Simulation summary

## wurtzite GaN, substitutional Au impurity at the Ga site, charge +1, spin 3/2, about C3v symmetry, nucleus: Ga with 4 N at 1.93 to 1.96 Å, 3.25 Å from the atom with the most spin, mean of 3 alike
hybrid DFT (HSE06) results
remark: the isotropic part lacks core polarization
principal ⁶⁹Ga hyperfine value (smallest in size): -15.2 MHz
principal ⁶⁹Ga hyperfine value (middle in size): -17.5 MHz
principal ⁶⁹Ga hyperfine value (largest in size): -18.1 MHz